DFT results

| crystal | system | functional | remark | result |
|---|---|---|---|---|
| the second transition state in the aqueous cleavage of the Si-N bond of Si(NHSiH3)3-NH2 (a cluster model of silicon nitride) by water (helped by HF) | 3 further explicit waters, etchant at 1 mol/L, associative path; at this point: Si-N breaks | ωB97M-V/SMD//B3LYP-D4 | - | Wiberg bond index of the Si–N bond to the leaving group 0.20; intrinsic atomic orbital (IAO) charge on the Si center 1.74 e; IAO charge q(N) of the leaving atom -0.81 e |
| Ru(chd)(CO)3 adsorbed on Ru(0001) precovered with 7.5 H per nm² | 1.59 nm² cell, chd: 1,3-cyclohexadiene | rev-vdW-DF2 | - | sum of net atomic Bader charges over the adsorbate -1.34 e; adsorption-induced work function shift Δφ -0.72 eV; highest unscaled harmonic adsorbate frequency ω_max 3101 cm-1 |
| an O vacancy with added NH near the interface of amorphous Al2O3 on bixbyite In2O3(001) | 0.1 Å into the amorphous Al2O3 from interface 1 | HSE06 | one site in one model; shallow levels aren't counted | equilibrium charge state (EF at the VBM of bixbyite-phase In2O3) 2 e; q_stable (EF = E_CBM of bixbyite In2O3) 0.00 e |
| gaseous OsS2 | name: osmium disulfide | binary-encounter-Bethe (BEB) theory on Hartree-Fock orbitals with an ωB97M-V threshold | not checked against measurements; its ionization threshold is unsure; Hartree-Fock's electronic state may differ from DFT's | total electron ionization cross section at 10 eV 0.247 Å²; total electron ionization cross section at 12 eV 1.10 Å²; total electron ionization cross section at 15 eV 2.88 Å²; total electron ionization cross section at 20 eV 5.87 Å²; total electron ionization cross section at 30 eV 9.42 Å²; total electron ionization cross section at 50 eV 11.9 Å² |